Calculated properties

r²SCAN+rVV10 run on YAl3Se6 (space group C2/c) finished: enthalpy of formation = -1.26 eV atom⁻¹
r2SCAN run on Ca₃ZrO₅ (space group Cmc2₁, no. 36) finished: enthalpy of formation = -3.40 eV atom⁻¹
r²SCAN+U+rVV10 run on Bi₂VO₄ (space group C2/m, no. 12) finished: enthalpy of formation = -1.71 eV atom⁻¹
r2SCAN run on Ba₃B₂Te₆ (space group R3̄c, no. 167) finished: enthalpy of formation = -0.98 eV atom⁻¹
r2SCAN run on Ca₂SnPF₃ (space group P1, no. 1) finished: enthalpy of formation = -2.50 eV atom⁻¹
r2SCAN run on Y2MgPdO5 (space group P2/c) finished: enthalpy of formation = -2.84 eV atom⁻¹
r2SCAN run on MnFeAl (space group P4/mmm) finished: enthalpy of formation = -0.14 eV atom⁻¹
r²SCAN+U run on RbFe5Ti5F36 (space group P2/m) finished: enthalpy of formation = -3.15 eV atom⁻¹
r2SCAN run on Y₂NiRh₄B₄ (space group Fmmm, no. 69) finished: enthalpy of formation = -0.72 eV atom⁻¹
r²SCAN+rVV10 run on PrZrCl₇ (space group C2/m, no. 12) finished: enthalpy of formation = -2.39 eV atom⁻¹
r2SCAN run on LiBaLaIrO₆ (space group F4̄3m, no. 216) finished: enthalpy of formation = -2.30 eV atom⁻¹
HSE06 run on Cd3MnFe4Ga4S16 (space group P-42m) finished: enthalpy of formation = -0.73 eV atom⁻¹
r²SCAN+U+rVV10 run on YCoTiI₇ (space group P1̄, no. 2) finished: enthalpy of formation = -1.02 eV atom⁻¹
r2SCAN run on CuZnO2 (space group C2/m) finished: enthalpy of formation = -1.11 eV atom⁻¹
r²SCAN+rVV10 run on NiO (nickelous oxide) (space group P6₃/mmc, no. 194) finished: enthalpy of formation = -1.14 eV atom⁻¹ [measured: NiO (rocksalt, Fm-3m): formation enthalpy -239.7 kJ/mol (298 K)]
r2SCAN run on Ba₂La₂NiAs₄ (space group P6̄m2, no. 187) finished: enthalpy of formation = -1.21 eV atom⁻¹
r2SCAN run on MgNi₄Zn₃ (space group I4/mmm, no. 139) finished: enthalpy of formation = -0.21 eV atom⁻¹
r2SCAN run on YPO₄ (yttrium(III) phosphate) (space group P6̄2m, no. 189) finished: enthalpy of formation = -2.89 eV atom⁻¹
r2SCAN run on CaPd2SeO6 (space group P21/c) finished: enthalpy of formation = -1.26 eV atom⁻¹
r2SCAN run on MgBeAl₂O₄F₂ (space group Pnma, no. 62) finished: enthalpy of formation = -3.37 eV atom⁻¹
r2SCAN run on LuTh₃Cr₈Al₆C₆ (space group Cm, no. 8) finished: enthalpy of formation = -0.30 eV atom⁻¹
r2SCAN run on Ga2RuO6 (space group P21/c) finished: enthalpy of formation = -1.50 eV atom⁻¹
HSE06+D3 run on AgSbTe₃ (space group C2/m, no. 12) finished: enthalpy of formation = -0.08 eV atom⁻¹
r2SCAN run on V₂Ru₃Si (space group P3̄m1, no. 164) finished: enthalpy of formation = -0.53 eV atom⁻¹
r2SCAN run on MnZrF₈ (space group Cmmm, no. 65) finished: enthalpy of formation = -3.21 eV atom⁻¹
r2SCAN run on CaAg₂F₈ (space group P4/mcc, no. 124) finished: enthalpy of formation = -2.05 eV atom⁻¹
r2SCAN run on AgNbS₃ (space group P3₁, no. 144) finished: enthalpy of formation = -0.76 eV atom⁻¹
r²SCAN+rVV10 run on Y₂Cu₃As₄ (space group Cmcm, no. 63) finished: enthalpy of formation = -0.82 eV atom⁻¹
r2SCAN run on MgBeH₄ (space group I4₁/a, no. 88) finished: enthalpy of formation = -0.13 eV atom⁻¹
r²SCAN+rVV10 run on MgSn₃As₂Br₂ (space group R3m, no. 160) finished: enthalpy of formation = -0.54 eV atom⁻¹
r²SCAN+rVV10 run on AgGa2As (space group P4/mmm) finished: enthalpy of formation = 0.09 eV atom⁻¹
r2SCAN run on Ir6Ge (space group I4/mmm) finished: enthalpy of formation = 0.15 eV atom⁻¹